Computed values

According to GGA-PBEsol, the (110) surface of Ta (Im-3m) (13.9 Å film) has a DOS within ~0.2 eV of EF of 1.276 states/eV per atom.